* indium bismuthide [P4/nmm, No. 129], under uniaxial strain of -1% in the [110] direction: DFT-PBEsol (remark: doubtful: it relaxed to a cell whose proportions differ from the given one's by over 8%) theoretical electronic band gap 0.00 eV
* Hg4 Se1 Sn1 Te4 [Imm2, No. 44]: DFT-HSE06 average volume per atom 36.0 A^3/atom
* Ruddlesden-Popper strontium orthotitanate [I4/mmm, No. 139], +1.5% [110]/[001] shear strain: DFT-PBEsol (remark: doubtful) electron band mass 0.59 m₀
* Ga1 In6 Sb7 [R3, No. 146]: DFT-r2SCAN GH 23.45 GPa, VRH-averaged elastic modulus E 59.79 GPa, second-order elastic constant C11 79.93 GPa, second-order elastic constant C12 28.89 GPa, second-order elastic constant C13 23.99 GPa, second-order elastic constant C33 84.94 GPa
* Ag7 Pb1 [Fm-3m, No. 225]: vdW-DF-C09 average volume per atom 18.1 A^3/atom
* As1 S2 [P21, No. 4]: r2SCAN+D3(BJ) GH 12.00 GPa, VRH-averaged elastic modulus E 29.19 GPa, polycrystalline Poisson's ratio ν (Hill average) 0.216
* Pt2 Se5 Ta2 Te3 [P3m1, No. 156]: r2SCAN+rVV10 min. optical phonon freq. at Γ (imag. as negative) 14.26 1/cm
* Co1 Rh3 Ta12 [Fm-3, No. 202]: DFT-PBEsol E_f -0.26 eV/atom
* Ir2PbGa2 [P63/mmc]: MACE-MPA-0 (machine-learned potential) min. optical phonon freq. at Γ (imag. as negative) 45.99 1/cm
* Ta5Ga2C3 [R-3m]: MS-PBEl (remark: doubtful: it includes the strain energy of another functional's geometry) E_f -0.55 eV/atom
* Mn1 Sc1 Si1 [P4/nmm, No. 129]: DFT-PBEsol E_f -0.66 eV/atom
* MnPdSeS3 [Cm]: rev-vdW-DF2 average volume per atom 17.9 A^3/atom